Cs$_2$KNp$_3$O$_{12}$ (R-3m, No. 166) by r2SCAN -> ⟨q$_{Bader}$⟩(Cs) 0.92 e, ⟨q$_{Bader}$⟩(K) 0.89 e, ⟨q$_{Bader}$⟩(Np) 2.96 e, ⟨q$_{Bader}$⟩(O) -0.97 e
BaN₃NaU (C2/c) by r2SCAN -> ⟨q$_{Bader}$⟩(Na) 0.83 e, ⟨q$_{Bader}$⟩(Ba) 1.44 e, ⟨q$_{Bader}$⟩(U) 2.36 e, ⟨q$_{Bader}$⟩(N) -1.55 e